| Compound | Symmetry | System | Theory | Remark | Result |
|---|---|---|---|---|---|
| Mg₂Sc | Cmmm | H interstitial defect | r2SCAN | - | binding energy of one added H atom 0.67 eV; volume that one added H atom takes up 1.0 Å³; change of the cell's net moment with one H atom added 0.00 μB |
| YbCu2 | P63/mmc | interstitial H | r2SCAN | - | binding energy of one added H atom 0.08 eV; volume that one added H atom takes up 4.8 Å³; change of the cell's net moment with one H atom added 0.00 μB |
| Al₂₀ThV₂ | Fd3̄m | H interstitial defect | r2SCAN | - | binding energy of one added H atom -0.48 eV; volume that one added H atom takes up 3.2 Å³; change of the cell's net moment with one H atom added 0.00 μB |
| Tb5Ni2In | I4/mcm | interstitial H | r2SCAN | - | binding energy of one added H atom 1.20 eV; volume that one added H atom takes up 0.7 Å³ |
| ThPt2Si2 | P4/nmm | interstitial H | r2SCAN | - | binding energy of one added H atom -0.41 eV; volume that one added H atom takes up 3.1 Å³; change of the cell's net moment with one H atom added 0.00 μB |
| LaScPt | I4/mmm | interstitial H | BEEF-vdW | - | binding energy of one added H atom 0.61 eV; volume that one added H atom takes up 0.4 Å³; change of the cell's net moment with one H atom added 0.00 μB |
| PtScTm | Pnma | H interstitial defect | r2SCAN | 4f moments left out | binding energy of one added H atom 0.49 eV; volume that one added H atom takes up 1.9 Å³; change of the cell's net moment with one H atom added 0.00 μB |
| Ca3Ni8Cd | R-3m | interstitial H | r2SCAN | - | binding energy of one added H atom 0.61 eV; volume that one added H atom takes up 2.4 Å³; change of the cell's net moment with one H atom added -0.47 μB |
| Al₅CuTh₃ | P6̄2m | H interstitial defect | r2SCAN | - | binding energy of one added H atom 0.83 eV; volume that one added H atom takes up 0.2 Å³; change of the cell's net moment with one H atom added 0.00 μB |
| Al₇CuTh₄ | Fmm2 | H interstitial defect | r2SCAN | - | binding energy of one added H atom 0.69 eV; volume that one added H atom takes up 0.1 Å³; change of the cell's net moment with one H atom added 0.00 μB |
| Ga₂₂Ir₇Li₁₁Pt₄ | C2/m | H interstitial defect | r2SCAN | - | binding energy of one added H atom -0.70 eV; volume that one added H atom takes up 6.2 Å³; change of the cell's net moment with one H atom added 0.00 μB |
| GeMgRh₂ | I4/mmm | H interstitial defect | r2SCAN | - | binding energy of one added H atom -0.39 eV; volume that one added H atom takes up 14.2 Å³; change of the cell's net moment with one H atom added 0.00 μB |
| NbSiY | P4/nmm | H interstitial defect | r2SCAN | - | binding energy of one added H atom 0.93 eV; volume that one added H atom takes up 0.8 Å³; change of the cell's net moment with one H atom added -0.94 μB |
| CCo₂SiZr | Cmcm | H interstitial defect | r2SCAN | - | binding energy of one added H atom -0.74 eV; volume that one added H atom takes up 2.1 Å³; change of the cell's net moment with one H atom added 0.00 μB |
| YPd4Al8 | I4/mmm | interstitial H | r2SCAN | - | binding energy of one added H atom -0.27 eV; volume that one added H atom takes up 1.8 Å³; change of the cell's net moment with one H atom added 0.00 μB |
| CNi₂Ta₄ | Fd3̄m | H interstitial defect | r2SCAN | - | binding energy of one added H atom 0.13 eV; volume that one added H atom takes up 2.1 Å³; change of the cell's net moment with one H atom added 0.00 μB |